Formula & Space group & Functional & ΔE_mix vs. F-43m GaP and F-43m InP [meV atom⁻¹] \\
\hline
CuAu-ordered InGaP2 & P-4m2 & PET-OMat-S (machine-learned potential) & 22.38 \\
luzonite-type InGa3P4 & P-43m & PET-OMat-S (machine-learned potential) & 20.10 \\